[r2SCAN meta-GGA] BaAgW2O8 in P-1: max. atomic-sphere spin moment ms = 0.38 μ_B
[r2SCAN meta-GGA] ScNbCo2Sb2 in Pmn2_1: modulus of the niobium nuclear quadrupole coupling e²Qq/h = 8.79 MHz, highest pure quadrupole resonance frequency of niobium = 1.44 MHz
[r2SCAN meta-GGA] CuAgSb in I4/mmm: intraband plasma frequency = 5.86 eV, RMS Fermi velocity = 8.04 ×10⁵ m/s, interconnect figure of merit ρλ = 12.5 ×10⁻¹⁶ Ω m², minimum plasma frequency = 5.04 eV, maximum Drude plasma frequency = 6.23 eV, resistivity scaling figure of merit ρλ for the best axis = 11.5 ×10⁻¹⁶ Ω m²
[r2SCAN meta-GGA] AgAu6Sb in Fmmm: unscreened free-carrier plasma energy ħω_p = 6.03 eV, smallest eigenvalue of the unscreened plasma frequency tensor = 5.46 eV, −Re(ε)/Im(ε) at a wavelength of 633 nm = 0.79, solar-weighted absorptance of an optically thick sample = 28 %, VLT (10 nm film) = 26 %, width of the hyperbolic region = 0.00 eV
[r2SCAN+rVV10] RbAuNpTe3 in Cmcm: E_form = -0.99 eV/atom
[r2SCAN+rVV10] PaI3Br in C2/m: me*[010] = 4.1 m_e, electron effective mass perpendicular to the ab plane = 47 m_e
[r2SCAN meta-GGA] FeCuSb2 in P-3m1: Fe 3d orbital occupancy per atom = 6.8, normalized first moment of the occupied Fe 3d projected density of states about EF = -2.89 eV, Cu 3d orbital occupancy per atom = 9.7, normalized first moment of the occupied Cu 3d projected density of states about EF = -3.37 eV, Sb 5s orbital occupancy per atom = 1.8, normalized first moment of the occupied Sb 5s projected density of states about EF = -9.62 eV
[r2SCAN meta-GGA] ZrIrZn11 in C2/m: imaginary dielectric function ε2 (interband only) at 3 eV = 19, imaginary dielectric function ε2 (interband only) at 5 eV = 8.3